At the HSE06 level, the (110) orthorhombic LiBi3O4At2 surface (space group Amm2) (5.9 Å film) shows a mean NN distance of 2.306 Å, a distance between the top and bottom atomic planes of the slab of 6.493 Å and a shortest interatomic distance d_min of 1.881 Å.

At the r2SCAN level, the (110) facet of tetragonal IrAu8 intermetallic (space group I4/mmm) (6.1 Å film) shows a mean NN distance of 2.819 Å, a distance between the top and bottom atomic planes of the slab of 3.980 Å and a shortest interatomic distance d_min of 2.813 Å.

According to r2SCAN, the (10-10) trigonal strontium platinum copper silicide SrPt2CuSi2 surface (space group P-3m1) (3.6 Å film) has a mean NN distance of 2.485 Å, a distance between the top and bottom atomic planes of the slab of 2.387 Å and a shortest interatomic distance d_min of 2.257 Å.

At the HSE06 level, the (110) orthorhombic TiSiC2 surface (space group Pmc2_1) (11.4 Å film) shows a mean NN distance of 1.870 Å, a distance between the top and bottom atomic planes of the slab of 9.547 Å and a shortest interatomic distance d_min of 1.745 Å.

According to PBEsol, a (100) film of Au3InGaSb (about 8 Å thick (on the ordered crystal's own axes), with Al for the outermost In) has a mean NN distance of 2.599 Å, a geometric thickness (center to center of the outermost atoms) of 4.991 Å and a separation between a replacement atom and the closest atom in the rest of the thin film of 2.466 Å.

According to r2SCAN, the (100) facet of tetragonal TiPdNiAu intermetallic (space group I-4m2) (7.7 Å film) has a mean NN distance of 2.605 Å, a distance between the top and bottom atomic planes of the slab of 6.096 Å and a shortest interatomic distance d_min of 2.534 Å.

At the r2SCAN level, the (11-20) rhombohedral strontium hafnium phosphide SrHfP2 surface (space group R3m) (7.6 Å film) shows a mean NN distance of 2.619 Å, a distance between the top and bottom atomic planes of the slab of 6.247 Å and a shortest interatomic distance d_min of 2.450 Å.

At the r2SCAN level, the (010) facet of monoclinic NbWAl6 intermetallic (space group C2/m) (5.8 Å film) shows a mean NN distance of 2.642 Å, a distance between the top and bottom atomic planes of the slab of 3.888 Å and a shortest interatomic distance d_min of 2.564 Å.

According to r2SCAN, the (010) monoclinic lithium osmium oxide Li3OsO4 surface (space group C2/m) (5.8 Å film) (remark: not the ground state) has a mean NN distance of 1.887 Å, a distance between the top and bottom atomic planes of the slab of 6.633 Å and a shortest interatomic distance d_min of 1.736 Å.

At the HSE06+D3 level, a 2D sheet of trigonal silver hafnium chloride Ag2HfCl6 (space group P-31m) (3 layers) shows a mean NN distance of 2.521 Å, a geometric thickness (center to center of the outermost atoms) of 14.94 Å and a mean interlayer distance of 6.021 Å.

At the r2SCAN level, the (11-20) trigonal Hf2Ta2CN3 surface (space group P-3m1) (7.7 Å film) shows a mean NN distance of 2.124 Å, a distance between the top and bottom atomic planes of the slab of 6.141 Å and a shortest interatomic distance d_min of 2.010 Å.

According to r2SCAN, the (010) orthorhombic MgZr3Pt2PdIn2 surface (space group Amm2) (6.5 Å film) has a mean NN distance of 2.707 Å, a distance between the top and bottom atomic planes of the slab of 4.841 Å and a shortest interatomic distance d_min of 2.580 Å.